r2SCAN+rVV10 predicts that a 3-atom Bi cluster on Mo(110) (lowest flat-lying form) has a shortest intracluster Bi–Bi distance of 3.33 angstrom, a shortest interatomic distance to Mo in the surface of 2.77 angstrom, a total Bader charge of the cluster of -0.62 e, a net spin magnetization of the cluster by Hirshfeld partitioning of 0.0 Bohr magnetons and an E_adh, frozen free-cluster reference (positive = bound) of 10.76 eV. PBEsol predicts that a 6-atom Bi cluster on bare tetragonal W2N(001), of the β-Mo2N type (lowest flat-lying form) (remark: the surface is metastable, as it has a lower form) has a shortest intracluster Bi–Bi distance of 2.97 angstrom, a shortest interatomic distance to W in the surface of 2.92 angstrom, a total Bader charge of the cluster of -0.65 e, a net spin magnetization of the cluster by Hirshfeld partitioning of 0.0 Bohr magnetons and an E_adh, frozen free-cluster reference (positive = bound) of 19.58 eV. RPBE gives 2-atom bismuth cluster on the (0001) surface of cobalt (lowest flat-lying form) a shortest intracluster Bi–Bi distance of 3.32 angstrom, a shortest interatomic distance to Co in the surface of 2.64 angstrom, a total Bader charge of the cluster of 0.26 e, a net spin magnetization of the cluster by Hirshfeld partitioning of 0.3 Bohr magnetons and an E_adh, frozen free-cluster reference (positive = bound) of 4.73 eV. PBEsol gives a supported Bi_4 cluster on bare c-TaN(100) with a distorted substrate (lowest flat-lying form) (remark: a soft, vacancy-free slab, unlike the real crystal) a shortest intracluster Bi–Bi distance of 3.06 angstrom, a shortest interatomic distance to Ta in the surface of 2.97 angstrom, a total Bader charge of the cluster of -0.69 e, a net spin magnetization of the cluster by Hirshfeld partitioning of 0.0 Bohr magnetons and an E_adh, frozen free-cluster reference (positive = bound) of 6.03 eV. r2SCAN+rVV10 predicts that Bi_6/H:Si(100)-(2×1), each dimer atom singly H-capped (lowest heaped or upright form) has a shortest intracluster Bi–Bi distance of 2.99 angstrom, a shortest interatomic distance to H in the surface of 2.81 angstrom, a total Bader charge of the cluster of 0.18 e, a net spin magnetization of the cluster by Hirshfeld partitioning of 0.0 Bohr magnetons and an E_adh, frozen free-cluster reference (positive = bound) of 0.93 eV. r2SCAN+rVV10 predicts that a 2-atom bismuth nucleus on the clean monoclinic HfO₂(1̄11) surface (lowest flat-lying form) has a shortest intracluster Bi–Bi distance of 2.75 angstrom, a shortest interatomic distance to O in the surface of 2.23 angstrom, a total Bader charge of the cluster of 0.14 e, a net spin magnetization of the cluster by Hirshfeld partitioning of 0.0 Bohr magnetons and an E_adh, frozen free-cluster reference (positive = bound) of 1.41 eV. r2SCAN+rVV10 gives Bi5 cluster adsorbed on monolayer MoS₂ (lowest flat-lying form) a shortest intracluster Bi–Bi distance of 2.83 angstrom, a shortest interatomic distance to S in the surface of 3.39 angstrom, a total Bader charge of the cluster of 0.34 e, a net spin magnetization of the cluster by Hirshfeld partitioning of 0.8 Bohr magnetons and an E_adh, frozen free-cluster reference (positive = bound) of 1.08 eV.